First-principles data

compound, system, theory, shortest Co–Si bond [Å], maximum bond distance r_max(Co–Si) [Å], Co–Zr(ads) bond length [Å]
"bare CoSi2(111), ending in a Si-Co-Si trilayer", "surface Co atom (bonded to 7 Si, and to Zr of the adsorbate; 0.6 Å below the adsorbate-free surface's top heavy atom; one of 3 alike) beside intact adsorbed Zr(NMe2)4, coverage 0.91 per nm²", r2SCAN+rVV10, 2.26, 2.33, 3.26